DFT results

amorphous SiO2 with 4.1 OH/nm², tricarbonyl(trimethylenemethane)ruthenium adsorbed on a full inhibitor layer of 1,3-diisopropylimidazol-2-ylidene (bound by IiPr + H* → C9H17N2*; 0.7 per nm²), 1.45 nm² surface unit cell; transition-state theory on HSE06-D3(BJ)//r²SCAN+rVV10 (remark: not checked against measurements; one patch of a glass that a learned potential made; the slab has a lower form; with estimated vibrations); Arrhenius activation energy of molecular desorption at 250 °C 0.59 eV; log10 of the rate constant for non-dissociative desorption in s⁻¹ at 150 °C 10.5; log10 of the rate constant for non-dissociative desorption in s⁻¹ at 250 °C 11.9; log10 of the rate constant for non-dissociative desorption in s⁻¹ at 350 °C 12.8
amorphous HfO2 with 6.7 OH/nm², GaCl3 adsorbed on a full inhibitor layer of aniline (bound by aniline + OH* → C6H6N* + H2O; 4.2 per nm²), less one molecule per cell,, 1.19 nm² surface unit cell; transition-state theory on optB88-vdW//r²SCAN+rVV10 (remark: not checked against measurements; one patch of a glass that a learned potential made; with estimated vibrations); Arrhenius activation energy of molecular desorption at 250 °C 1.18 eV; log10 of the rate constant for non-dissociative desorption in s⁻¹ at 150 °C 3.7; log10 of the rate constant for non-dissociative desorption in s⁻¹ at 250 °C 6.4; log10 of the rate constant for non-dissociative desorption in s⁻¹ at 350 °C 8.3
clean (110) surface of tungsten, MoOCl4 adsorbed on a full inhibitor layer of aniline (bound by aniline → C6H6N* + ½ H2; 2.7 per nm²), less one molecule per cell,, 1.48 nm² surface unit cell; transition-state theory on r²SCAN+rVV10 (remark: not checked against measurements; with estimated vibrations); Arrhenius activation energy of molecular desorption at 400 °C 6.15 eV; log10 of the prefactor of molecular desorption in s⁻¹ at 400 °C 18.0; log10 of the rate constant for non-dissociative desorption in s⁻¹ at 250 °C -41.4; log10 of the rate constant for non-dissociative desorption in s⁻¹ at 400 °C -28.1; log10 of the rate constant for non-dissociative desorption in s⁻¹ at 550 °C -19.7
bare Cu(100), (cyclopentadienyl)tris(dimethylamido)hafnium adsorbed, 1.01 nm² cell; transition-state theory on rev-vdW-DF2//r²SCAN+rVV10 (remark: this method missed its lab check on desorption; crowded by its periodic images; the adsorbed molecule has a nearly broken bond); Arrhenius activation energy of molecular desorption at 250 °C 1.17 eV; log10 of the rate constant for non-dissociative desorption in s⁻¹ at 150 °C 5.2; log10 of the rate constant for non-dissociative desorption in s⁻¹ at 250 °C 7.9; log10 of the rate constant for non-dissociative desorption in s⁻¹ at 350 °C 9.7; log10 of the rate constant for non-dissociative desorption in s⁻¹ at 450 °C 11.0
H-covered Ru(0001) (1 ML, fcc sites), tricarbonyl(trimethylenemethane)ruthenium adsorbed, 1.01 nm² surface unit cell; transition-state theory on optB88-vdW//r²SCAN+rVV10 (remark: not checked against measurements; another reaction may be faster); Arrhenius activation energy of molecular desorption at 250 °C 0.46 eV; log10 of the rate constant for non-dissociative desorption in s⁻¹ at 150 °C 11.3; log10 of the rate constant for non-dissociative desorption in s⁻¹ at 250 °C 12.3; log10 of the rate constant for non-dissociative desorption in s⁻¹ at 350 °C 13.0
bare TiN(100), RuO4 adsorbed on a full inhibitor layer of methanethiol (bound by MeSH → CH3S* + ½ H2; 6.2 per nm²), 1.78 nm² cell; transition-state theory on optB88-vdW//r²SCAN+rVV10 (remark: not checked against measurements; with estimated vibrations); Arrhenius activation energy of molecular desorption at 250 °C 1.76 eV; log10 of the rate constant for non-dissociative desorption in s⁻¹ at 150 °C -3.2; log10 of the rate constant for non-dissociative desorption in s⁻¹ at 250 °C 0.8; log10 of the rate constant for non-dissociative desorption in s⁻¹ at 350 °C 3.6
a-Si3N4 surface bearing 4.3 NH2 groups and 4.3 NH groups per nm², bis(hexafluoroacetylacetonato)copper adsorbed, 2.33 nm² surface unit cell; transition-state theory on rev-vdW-DF2//r²SCAN+rVV10 (remark: not checked against measurements; a lower, reacted state exists; one patch of a glass that a learned potential made; the slab has a lower form); Arrhenius activation energy of molecular desorption at 250 °C 1.25 eV; log10 of the rate constant for non-dissociative desorption in s⁻¹ at 150 °C 4.1; log10 of the rate constant for non-dissociative desorption in s⁻¹ at 250 °C 6.9; log10 of the rate constant for non-dissociative desorption in s⁻¹ at 350 °C 8.8; log10 of the rate constant for non-dissociative desorption in s⁻¹ at 450 °C 10.2
clean (110) surface of molybdenum, MoO2Cl2 adsorbed on a full inhibitor layer of pinacolborane (bound by HBpin → BC6H12O2* + ½ H2; 2.6 per nm²), 1.54 nm² surface unit cell; transition-state theory on r²SCAN+rVV10 (remark: not checked against measurements; the adsorbed precursor is ionized, so this holds only at about one per cell; with estimated vibrations); Arrhenius activation energy of molecular desorption at 400 °C 0.92 eV; log10 of the prefactor of molecular desorption in s⁻¹ at 400 °C 16.4; log10 of the rate constant for non-dissociative desorption in s⁻¹ at 250 °C 7.5; log10 of the rate constant for non-dissociative desorption in s⁻¹ at 400 °C 9.5; log10 of the rate constant for non-dissociative desorption in s⁻¹ at 550 °C 10.8
amorphous Al2O3 bearing 7.2 fluorine atoms per square nanometer, tetrakis(tert-butoxo)hafnium adsorbed, 2.22 nm² surface unit cell; transition-state theory on optB88-vdW//r²SCAN+rVV10 (remark: not checked against measurements; includes a rearrangement of the surface; one patch of a glass that a learned potential made; the slab has a lower form); Arrhenius activation energy of molecular desorption at 250 °C 2.68 eV; log10 of the rate constant for non-dissociative desorption in s⁻¹ at 150 °C -8.3; log10 of the rate constant for non-dissociative desorption in s⁻¹ at 250 °C -2.2; log10 of the rate constant for non-dissociative desorption in s⁻¹ at 350 °C 2.0; log10 of the rate constant for non-dissociative desorption in s⁻¹ at 450 °C 4.9
clean (0001) surface of cobalt, dicarbonyl(cyclopentadienyl)cobalt adsorbed on a full inhibitor layer of aniline (bound by aniline → C6H6N* + ½ H2; 2.0 per nm²), less one molecule per cell,, 1.47 nm² surface unit cell; transition-state theory on optB88-vdW//r²SCAN+rVV10 (remark: not checked against measurements; with estimated vibrations); Arrhenius activation energy of molecular desorption at 250 °C 2.69 eV; log10 of the rate constant for non-dissociative desorption in s⁻¹ at 150 °C -13.5; log10 of the rate constant for non-dissociative desorption in s⁻¹ at 250 °C -7.3; log10 of the rate constant for non-dissociative desorption in s⁻¹ at 350 °C -3.1
a-MoO3 with 4.1 OH/nm² (Mo native oxide model), tetrakis(dimethylamido)hafnium adsorbed on a full inhibitor layer of butylphosphonic acid (bound by BuPO3H2 + OH* → PC4H10O3* + H2O; 3.4 per nm²), 1.46 nm² surface unit cell; transition-state theory on r²SCAN+rVV10 (remark: not checked against measurements; its electronic state is in doubt; one patch of a glass that a learned potential made; with estimated vibrations); Arrhenius activation energy of molecular desorption at 250 °C 1.23 eV; log10 of the prefactor of molecular desorption in s⁻¹ at 250 °C 20.4; log10 of the rate constant for non-dissociative desorption in s⁻¹ at 150 °C 5.8; log10 of the rate constant for non-dissociative desorption in s⁻¹ at 250 °C 8.6; log10 of the rate constant for non-dissociative desorption in s⁻¹ at 350 °C 10.5